DFT (PBEsol) run on Heusler InAu2Yb, (110) facet finished: E_surf = 0.92 J/m^2